| compound | system | method | remark | transition-state energy relative to that on the clean surface, both referenced to the gas phase [eV] |
|---|---|---|---|---|
| the reaction MoOCl4* → MoOCl3* + Cl* on Mo(321) precovered with 7.2 CH3 per nm² | 1.11 nm² cell | RPBE//rev-vdW-DF2 | the saddle has no imaginary mode on a rigid slab; the layer rearranges into a higher form than its reference, and a lower one may exist; the search may have missed a lower arrangement of the layer | 5.10 |